Calculated properties

Formula, Symmetry, System, Functional, Remark, Result
NaLi2AgHfS4, P-42m, -, GGA-PBEsol, -, mean high-frequency relative permittivity 3.950; direction-averaged n(0) 1.987; birefringence n_∥ − n_⊥ relative to the optic axis 0.198
CaRhSi3, I4mm, -, DFT-LDA, -, E_form -0.69 eV/atom
SnPbTi2O6, I4mm, -, r2SCAN meta-GGA, doubtful, m_e* 1.05 mₑ
CaZnSe2, R-3m, -, SG4, without LO-TO splitting, highest phonon wavenumber at q = 0 (without LO–TO splitting) 220 cm⁻¹
TaCuAl, I4mm, -, HSE06 hybrid DFT, -, theoretical band gap 0.00 eV
CaMg5Se6, C2/m, "+1% biaxial strain in the (100) plane, other dimensions held", TASK, -, theoretical band gap 4.36 eV
TiSi3C4, P3m1, +0.8% uniaxial strain along [0001], GGA-PBEsol, -, "theoretical direct gap E_g,dir 1.307 eV"
BaIr, R-3m, -, PET-OMat-S (machine-learned potential), without LO-TO splitting, highest phonon wavenumber at q = 0 (without LO–TO splitting) 119 cm⁻¹
HfPtGe2, P4/nmm, on the lattice of HfCoGe2, HSE06 hybrid DFT, -, wavenumber of the lowest-lying optical phonon at the Brillouin zone centre (negative if imaginary) 77.20 cm⁻¹
La2Co2Al, Immm, -, HSE06 hybrid DFT, -, Θ_D (elastic) 207.5 K
Sn2Se3, P-3m1, -, mBEEF, doubtful: it includes the strain energy of another functional's geometry, E_form -0.26 eV/atom
NiPtAl2, P4/mmm, +1.6% uniaxial strain along [001], GGA-PBEsol, -, electronic density of states near the Fermi level (within about 0.2 eV) 0.433 states/eV per atom; mean carrier speed at the Fermi energy 6.332 10⁵ m/s